1. monoclinic SrBiO3 (P2_1/c), applied [100]–[010] shear of +2.25%: DFT (PBEsol) energy relative to the unstrained cell 1.491 meV/atom, shear stress 1.374 GPa
2. triclinic AlC4O2F2 (P-1): r2SCAN meta-GGA (remark: doubtful: it includes the strain energy of another functional's geometry) energy of formation -1.0 eV/atom
3. triclinic Ga5NPAs3 (P1), 40% unlike-species pairs, P1 ordering: r2SCAN meta-GGA volume 20 Å³/atom
4. monoclinic Pb2BiNbO6 (C2/m): r2SCAN meta-GGA mean electron mass 0.47 m_e
5. trigonal WV3S2Se6 (P3m1): DFT-LDA net moment 0.1 μB/atom
6. Nb4Co3 (P6/mmm): HSE06 hybrid DFT bulk modulus 229 GPa
7. rhombohedral KNa2YCl6 (R3): DFT-LDA theoretical smallest direct gap 5.243 eV
8. Y2Ga2Si2N (I4/mmm): PET-MAD-S 1.6 (machine-learned potential) energy of formation -0.6 eV/atom
9. trigonal HfVSe3Te (P3m1), constrained to the HfTaSe3Te lattice: rVV10 bulk modulus 29 GPa
10. BaSrLaTaO6 (Cm), +3% uniaxial strain along [001]: DFT (PBEsol) (remark: doubtful) hole mass (harmonic mean over directions) 2.818 m_e
11. monoclinic ordered Mg0.125Cd0.875O (Cm): SevenNet-l3i5 (machine-learned potential) energy of formation -1.2 eV/atom
12. wurtzite MnTe, (10-10)-plane biaxial strain: +2%: SevenNet-0 (machine-learned potential) (remark: not the ground state) energy relative to the unstrained cell 3.171 meV/atom, mean in-plane stress, positive in tension 0.823 GPa